Simulation summary

a mean-field microkinetic model on r²SCAN+rVV10//rev-vdW-DF2 (worse than guessing on published processes) run on thermal ALD of TiSi2 on Si-terminated C54-TiSi2(111) from TiCpCl3, then SiH4, doses: 10 Pa for 2 s then 100 Pa for 10 s, with 5 s purges (remark: this model missed its lab check; the model has no sink for the precursor's carbon, so any that stays limits growth; saturation is unsure, as dense layers rebuild the surface; no growth of TiSi2, with solid SiC favoured; that may be false, as this functional puts deposition too far uphill) finished: net Si growth per cycle (100 °C) = 0.00 atoms/nm², net Ti growth per cycle (100 °C) = 0.00 atoms/nm², net Si growth per cycle (200 °C) = 0.00 atoms/nm², net Ti growth per cycle (200 °C) = 0.00 atoms/nm², net Si growth per cycle (300 °C) = 0.00 atoms/nm², net Ti growth per cycle (300 °C) = 0.00 atoms/nm²
a mean-field microkinetic model on RPBE//rev-vdW-DF2 (worse than guessing on published processes) run on thermal AB-cycle ALD of WSi2 (A = WF6, B = SiH2I2) on Si-terminated tetragonal WSi2(112), doses: 10 Pa for 2 s then 100 Pa for 10 s, with 5 s purges (remark: this model missed its lab check; some by-products' volatility is assumed; saturation is unsure, as dense layers rebuild the surface; no growth of WSi2; that may be false, as this functional puts deposition too far uphill; not yet steady) finished: net Si growth per cycle (100 °C) = 0.00 atoms/nm², net W growth per cycle (100 °C) = 0.00 atoms/nm², net Si growth per cycle (200 °C) = -0.0083 atoms/nm², net W growth per cycle (200 °C) = 0.00 atoms/nm², net Si growth per cycle (300 °C) = -0.10 atoms/nm², net W growth per cycle (300 °C) = 0.033 atoms/nm²
a mean-field microkinetic model on rev-vdW-DF2 (worse than guessing on published processes) run on TaSi2 film grown by thermal ALD from successive TaCl5, SiHCl3 and H2 exposures, in that order, on Si-terminated TaSi2(10-12), doses: 10 Pa for 2 s then 100 Pa for 10 s then 100 Pa for 10 s, with 5 s purges (remark: this model missed its lab check; some by-products' volatility is assumed; saturation is unsure, as dense layers rebuild the surface; no growth of TaSi2; that may be false, as this functional puts deposition too far uphill) finished: net Si growth per cycle (200 °C) = 0.00 atoms/nm², net Ta growth per cycle (200 °C) = 0.00 atoms/nm², net Si growth per cycle (300 °C) = 0.00 atoms/nm², net Ta growth per cycle (300 °C) = 0.00 atoms/nm²